First-principles data

formula & system & theory & remark & result \\
\hline
C vacancy near the interface of SiO$_2$ on the polar faces of 4H-SiC (model 3) & 1.2 Å into the 4H-SiC from interface 1, the Si face, (0001), of 4H-SiC against SiO2, at a site bonded to 4 Si & hybrid DFT (HSE06) & one site in one model & net spin moment (charge state -2) 0.00 μB; shortest distance across the vacancy, Si-Si (charge state -2) 2.43 Å \\
near-interface Si vacancy in HfSiO$_4$/Si(001) & 8.6 Å into the Si from interface 1, the upper (001) face of Si against HfSiO4, at a site bonded to 4 Si & hybrid DFT (HSE06) & one site in one model & net spin moment (charge state +2) 0.00 μB; shortest distance across the vacancy, Si-Si (charge state +2) 3.82 Å \\